First-principles data

| Compound | Method | E − E(C2/c) [meV atom⁻¹] |
|---|---|---|
| low quartz (O2Si) | GGA-PBE | 6.28 |